compound, system, method, shortest adsorbate–surface N–Pd distance [angstrom]
pyridine adsorbed on the clean Pd(111) surface, "coverage 0.95 per nm², intact", rev-vdW-DF2, 2.15